First-principles data

Q: What does DFT-r2SCAN give for an In atom (bonded to 5 O at 2.09 to 2.22 Å) in amorphous InGaZnO₄ generated with a cooling rate of 3 K/ps (sample 7, generated by quenching, no defect introduced) (remark: such values missed their lab check, which had only other elements; a learned potential made the glass)?
A: The C_Q(¹¹⁵In) is 130 MHz and the asymmetry parameter of the nuclear quadrupole interaction is 0.38.